Calculated properties

Compound, Symmetry, System, Theory, Remark, Result
Pd4Ag3, -, "thin (101)-oriented layer, thickness ≈ 8 Å, indexed as {771} in the underlying cubic cell, Mg substituted for the outermost Ag", HSE, -, WF 4.29 eV
Zn4S3Te, P-4m2, "neutral S-site vacancy (V_S) (site 1 of 2), 32-atom supercell", DD-r²SCANH, -, theoretical largest gap near E_F 2.163 eV; theoretical occupied-unoccupied gap 2.163 eV
Ag5Al2, I4/mmm, "(110) surface, 4.3 Å slab", HSE, -, theoretical band-gap energy 0.00 eV
V2CoGa, P4/mmm, "neutral Ga vacancy, 32-atom cell, from the pure elements", MACE-MPA-0 (machine-learned potential), -, ΔE_f 2.90 eV
ZrTi2VS8, P-1, "neutral Ti self-interstitial (Ti_i), relative to the pure elements, supercell of 36 atoms", r²SCAN, -, ΔE_f -5.52 eV
V2W7, P-3m1, "Mo at the W position (Mo_W) (next to 1 V and 7 W), 1 of 28 replaced", mBEEF, -, DOS within ~0.4 eV of E_F 0.438 states/eV per atom
InGa6Sb7, P1, "neutral Sb-site vacancy (V_Sb) (site 1 of 7), relative to the pure elements, supercell of 28 atoms", vdW-DF3-opt2, doubtful: it includes the strain energy of another functional's geometry, ΔE_f 2.29 eV
Li3Tl, Fm-3m, "neutral O interstitial, 32-atom cell", vdW-DF, -, DOS within ~0.4 eV of E_F 0.362 states/eV per atom
K2PdF3Cl, Amm2, "neutral Cl-on-Pd antisite (Cl_Pd), relative to the pure elements, supercell of 28 atoms", r²SCAN, -, ΔE_f 3.21 eV
AgIn4, I4/mmm, -, GGA-PBEsol, without LO-TO splitting, ω_max(Γ) 115 cm⁻¹
Y2SSe2, Cmcm, "Sb substituting for S, 1 in 6", EV93, doubtful, total magnetization of the cell 0.329 μ_B; max. atomic spin moment m_s 0.081 μ_B
KO3Br, R3m, "(11-20) surface, 8.9 Å slab", HSE06@PBE, -, theoretical band-gap energy 5.67 eV
Y2Sc3GaN6, C2/m, "neutral Sc-site vacancy (V_Sc) (site 2 of 2), 36-atom supercell", r²SCAN, "doubtful: a missing or small moment may come from starting with too little spin, or none", theoretical largest gap near E_F 1.348 eV
Ru2CuAl3, -, "thin (010)-oriented layer, ~12 Å slab cut parallel to the {110} planes of the cubic parent structure", rMS-RPBEl, -, DOS within ~0.2 eV of E_F 0.354 states/eV per atom
Hf4ZrS5Se5, P3m1, "P at the Se position (P_Se) (site 4 of 5), 1 of 15 replaced", r²SCAN+D3(BJ), -, a 3.694 angstrom; c 29.87 angstrom; average bond length at the dopant site (3 nearest neighbors) 2.549 angstrom; volumetric strain based on volume per atom -1.274 %
Zr6GeBi2, P-62m, -, PET-OMat-S (machine-learned potential), -, E_form -0.48 eV per atom
Sr3BeN2O, P4/mmm, "(110) surface, 5.3 Å film", HISS, -, theoretical band-gap energy 1.98 eV
RuPt3, P4/mmm, "(110) surface, 5.8 Å slab", r²SCAN, -, surface energy 2.38 J/m^2
Na2MgAlF7, Imma, "neutral F-site vacancy (V_F) (next to 2 Mg), relative to the pure elements, supercell of 44 atoms", SevenNet-l3i5 (machine-learned potential), -, ΔE_f 5.31 eV
SnGe2SiS8, P2, -, HSE, -, mean bond length at the S site for 2-fold coordination 2.248 angstrom
VSe2 (vanadium diselenide), P6_3/mmc, -, rVV10, -, E_form -0.64 eV per atom
TiRhP, P31m, "neutral Ti-on-Rh antisite (Ti_Rh), relative to the pure elements, supercell of 27 atoms", PET-MAD-S 1.6 (machine-learned potential), -, ΔE_f 0.28 eV
Ti2Al, P6_3/mmc, "(10-10) surface, 15.6 Å slab", HSE12s, doubtful: it includes the strain energy of another functional's geometry, surface energy 2.49 J/m^2
CsRb2Ag3As2, R-3m, "neutral Rb-site vacancy (V_Rb), 32-atom supercell", GGA-PBEsol, -, theoretical largest gap near E_F 1.223 eV; theoretical occupied-unoccupied gap 0.000 eV